First-principles data

formula, symmetry, system, theory, remark, result, measured
cubic perovskite CsCdF3, Pm-3m, "Ba substituting for Cs, 1 in 8", DFT-LDA, -, calculated width of the largest electronic gap close to EF 3.024 eV; calculated HOMO-LUMO gap 0.000 eV, -
Ga4Se3S, P3m1, -, DFT-LDA, -, calculated width of the largest electronic gap close to EF 0.657 eV; calculated HOMO-LUMO gap 0.657 eV, -
rutile GeO2, P42/mnm, "Ga substituting for Ge, 1 in 8", DFT (PBE), -, calculated width of the largest electronic gap close to EF 1.049 eV; calculated HOMO-LUMO gap 0.000 eV, "undoped GeO2 (rutile, P42/mnm): optical gap = 5.35 eV (direct-allowed transition)"
InGaPAs, Cm, "hafnium incorporated on the indium sublattice (Hf(In)) (next to 3 As and 1 P), x_Hf = 12.5%", hybrid DFT (HSE06), "doubtful: the moment doesn't fit the electron count, so bands are partly filled on this k-mesh", calculated width of the largest electronic gap close to EF 1.545 eV; calculated HOMO-LUMO gap 0.000 eV; M_tot per cell 0.500 μ_B; maximum local spin moment 0.163 μ_B, -
Ge3Si3N8, R-3m, "neutral Si-on-Ge antisite, 28-atom cell", HSE06@PBE, -, calculated width of the largest electronic gap close to EF 2.860 eV; calculated HOMO-LUMO gap 2.860 eV, -
Mg2SiO4, Pbam, "neutral oxygen vacancy defect (Vac(O)) (3-fold site), cell size N_atoms = 28", DFT (PBEsol), -, calculated width of the largest electronic gap close to EF 2.217 eV; calculated HOMO-LUMO gap 2.217 eV, "undoped Mg2SiO4 (forsterite, Pnma): band gap = 8.4 eV (single crystal)"
MgPbO3, R3c, "gallium incorporated on the magnesium sublattice (Ga(Mg)), 1-in-8 replacement", DFT (r2SCAN), -, calculated width of the largest electronic gap close to EF 1.186 eV; calculated HOMO-LUMO gap 0.000 eV, -
B-Ta2O5, C2/c, -, vdW-DF-cx, -, calculated width of the largest electronic gap close to EF 3.042 eV; calculated HOMO-LUMO gap 3.042 eV, Ta2O5 (orthorhombic): band gap = 4.1 eV
Al2O3, R-3, "phosphorus incorporated on the oxygen sublattice (P(O)), 1-in-24 replacement", HSE06@PBE, -, calculated width of the largest electronic gap close to EF 2.773 eV; calculated HOMO-LUMO gap 1.953 eV; M_tot per cell 1 μ_B; maximum local spin moment 0.274 μ_B, undoped Al2O3 (phase not stated): band gap = 8.7 eV (approximate value)
BaSrPI, R3m, "neutral strontium-on-barium antisite defect (Sr(Ba)), cell size N_atoms = 28", HSEsol, -, calculated width of the largest electronic gap close to EF 2.114 eV; calculated HOMO-LUMO gap 2.114 eV, -
Ge5SiN8, Pm, "indium incorporated on the germanium sublattice (In(Ge)) (site 3 of 5), x_In = 20%", HSE06+D3(BJ), "doubtful: the run may have ended in a false, metastable or unconverged electronic or spin state", calculated width of the largest electronic gap close to EF 2.130 eV; calculated HOMO-LUMO gap 0.000 eV; M_tot per cell 0.250 μ_B; maximum local spin moment 0.296 μ_B, -
Ge3N4, I-43d, "neutral germanium vacancy defect (Vac(Ge)), cell size N_atoms = 28", HSE06@PBE, doubtful, calculated width of the largest electronic gap close to EF 1.236 eV, -